DFT results

Compound  Case  Theory  Hirshfeld charge on the Y atom [e]  Least positive Hirshfeld charge on one Cl atom [e]  Most positive Hirshfeld charge on one Cl atom [e]  Hirshfeld spin population on the Y atom  Hirshfeld spin population on each Cl atom
gaseous YCl2(NEt2)⁻  doublet, rearranged, anion of: dichloro(diethylamido)yttrium  ωB97X-D3(BJ)  0.18  -0.40  -0.39  0.90  0.02